{"compound": "MnCu2", "space_group": "I4/mmm", "method": "r2SCAN meta-GGA", "ΔEf [eV/atom]": -0.04}
{"compound": "WOs3", "space_group": "P63/mmc", "method": "r2SCAN meta-GGA", "ΔEf [eV/atom]": -0.05}